Within PET-OMat-S (machine-learned potential), CdZnS2 (P-4m2, no. 115) (+0.8% (110) biaxial strain) is found to have an energy difference ΔE with respect to the unstrained lattice of 0.586 meV/atom and an average of the two in-plane principal stresses (tension taken as positive) of 0.522 GPa. Au4In3Sb (P2/c) was studied in r²SCAN, where its density of states within about 0.4 eV of the Fermi energy equals 0.326 states/eV per atom. MgCd3Te4 (P-4m2, no. 115) (lattice parameters set to MgZn3Te4 values) was studied in r2SCANh, where its calculated band gap E_g equals 2.69 eV. Within GGA-PBEsol, HfFeCoIn (F-43m, no. 216) (lattice parameters set to TiFeCoIn values) is found to have a density of states within about 0.2 eV of the Fermi energy of 0.239 states/eV per atom, a mean Fermi velocity ⟨v_F⟩ of 2.579 10⁵ m/s and a maximum site-projected spin moment of 0.000 μ_B. V2Mn2FeAl (Cmcm, no. 63) was studied in GGA-PBEsol (remark: without LO-TO splitting), where its highest Γ-point phonon frequency equals 518 cm^-1. IrAl2 (Fm-3m, no. 225) (uniaxial strain ε = -1% along [111]) was studied in GGA-PBEsol, where its calculated band gap E_g equals 0.00 eV. Within r2SCAN+D3(BJ), In3Se2S (P3m1, no. 156) is found to have an effective mass of electrons of 0.14 m_0. Within r²SCAN, Sc2CoAgAl4 (Amm2, no. 38) is found to have a density of states within about 0.2 eV of the Fermi energy of 0.428 states/eV per atom.